Relaxed structures from a DFT study of the aqueous cleavage of the Si-N bond of Si(OH)F2-NHSiH3 (a cluster model of silicon nitride) by H2F3⁻; 3 further explicit waters

They can include metastable forms and fragments. Learned potentials proposed many of the starting structures.

The reactants' complex (5 F, 13 H, 1 N, 4 O and 2 Si atoms, charge -1, singlet), relaxed in B3LYP-D4 in a continuum of water:
25
pbc="F F F"
O 0.328 0.192 1.742
Si 1.69 -0.451 1.176
F 1.877 -1.827 1.991
F 2.981 0.387 1.65
N 1.732 -0.658 -0.488
Si 3.067 -0.96 -1.559
F -3.335 1.637 0.351
F -0.138 2.061 -1.972
F -0.663 -0.181 -1.972
O -1.794 -1.616 1.836
O -2.747 -0.522 -0.442
O -0.707 2.311 0.682
H -0.074 1.031 1.321
H 0.816 -0.573 -0.96
H 2.814 -2.167 -2.383
H 3.295 0.184 -2.478
H 4.275 -1.169 -0.726
H -0.384 1.023 -1.999
H -1.951 -0.422 -1.035
H -1.063 -0.97 1.952
H -2.392 -1.461 2.583
H -3.088 0.664 -0.022
H -2.426 -1 0.37
H -1.678 2.16 0.645
H -0.437 2.326 -0.263

The products' complex (5 F, 13 H, 1 N, 4 O and 2 Si atoms, charge -1, singlet), relaxed in B3LYP-D4 in a continuum of water:
25
pbc="F F F"
O -0.223 1.123 -2.253
Si 0.934 -0.007 -2.529
F 2.483 0.2 -2.022
F 0.624 -0.822 -1.04
N -1.379 -1.113 1.016
Si -1.717 -2.417 -0.212
F 0.602 -1.415 -3.304
F -1.64 1.214 -0.085
F 1.335 0.702 -4.01
O -0.131 2.935 1.119
O 1.635 1.512 2.625
O 1.431 -1.019 1.575
H -0.744 1.081 -1.405
H -1.986 -1.179 1.842
H -0.544 -3.305 -0.269
H -2.9 -3.138 0.305
H -2.024 -1.762 -1.493
H -0.721 2.283 0.643
H -0.39 -1.135 1.358
H 1.025 2.062 2.067
H 0.31 3.435 0.416
H -1.515 -0.133 0.59
H 2.511 1.912 2.512
H 1.554 -0.11 1.945
H 1.471 -0.904 0.608

An intermediate (5 F, 13 H, 1 N, 4 O and 2 Si atoms, charge -1, singlet), relaxed in B3LYP-D4 in a continuum of water:
25
pbc="F F F"
O 1.101 -1.527 1.923
Si 1.794 -0.051 1.907
F 1.077 1.236 2.622
F 2.681 -0.353 3.294
N 0.849 0.512 0.276
Si 1.461 1.976 -0.584
F 3.177 0.231 1.068
F -1.9 0.987 0.664
F -2.8 -1.041 1.269
O -0.717 -2.482 0.22
O -0.133 -1.112 -2.112
O -2.06 0.821 -1.996
H 0.441 -1.83 1.24
H -0.156 0.656 0.509
H 0.332 2.568 -1.332
H 1.971 2.928 0.421
H 2.525 1.537 -1.507
H -0.558 -2.075 -0.664
H -0.855 -0.436 -2.179
H 0.84 -0.259 -0.408
H -1.532 -2.051 0.555
H -0.129 -1.58 -2.961
H -2.394 -0.086 1.007
H -2.947 0.5 -2.219
H -2.066 0.933 -1.013

An intermediate (5 F, 13 H, 1 N, 4 O and 2 Si atoms, charge -1, singlet), relaxed in B3LYP-D4 in a continuum of water:
25
pbc="F F F"
O 1.929 -0.01 -1.538
Si 1.958 1.048 -0.212
F 3.137 2.193 -0.253
F 0.939 2.11 -1.11
N 0.833 0.971 1.085
Si 0.971 0.067 2.551
F -2.833 0.942 0.637
F -2.396 -1.183 1.349
F 3.031 -0.005 0.621
O -1.021 -2.499 -0.435
O -1.638 1.365 -1.68
O -0.449 -0.807 -2.246
H 2.488 -0.793 -1.414
H -0.032 1.497 0.971
H 1.046 -1.402 2.334
H 2.153 0.455 3.364
H -0.244 0.351 3.357
H -2.614 -0.11 0.999
H -0.804 1.83 -1.457
H -1.561 -2.03 0.259
H -1.576 -3.228 -0.753
H -2.101 1.239 -0.812
H -1.018 0.041 -2.048
H -0.704 -1.516 -1.534
H 0.506 -0.528 -2.035

An intermediate (5 F, 13 H, 1 N, 4 O and 2 Si atoms, charge -1, singlet), relaxed in B3LYP-D4 in a continuum of water:
25
pbc="F F F"
O 0.342 -0.34 1.425
Si 1.561 -0.299 0.281
F 1.529 -1.528 -0.818
F 2.568 -1.236 1.278
N 2.714 0.972 0.145
Si 2.588 2.44 -0.756
F -3.262 -0.329 -0.017
F -1.312 -3.322 -0.902
F 0.508 0.596 -0.832
O -1.56 -2.27 1.257
O -1.652 -0.693 -1.74
O -1.717 1.469 1.399
H -0.354 0.356 1.337
H 3.572 0.849 0.68
H 3.839 3.206 -0.506
H 2.476 2.228 -2.222
H 1.446 3.295 -0.34
H -1.396 -2.91 0.035
H -0.834 -0.212 -1.459
H -0.794 -1.644 1.372
H -2.32 -1.678 1.096
H -2.567 -0.48 -0.8
H -1.435 -1.647 -1.663
H -2.378 0.934 0.913
H -1.562 2.242 0.836
